| formula | symmetry | theory | electron DOS mass mde [m_e] | Nc at 300 K [per cm³] | ΔE to next CB (same spin) [eV] | absolute energy difference between the majority- and minority-spin conduction band edges [eV] | valence band DOS mass [m_e] | Nv at 300 K [per cm³] |
|---|---|---|---|---|---|---|---|---|
| CaF6U | Fm-3m, #225 | r2SCAN+U | 24 | 3e+21 | 0.00 | 0.63 | 21 | 2.4e+21 |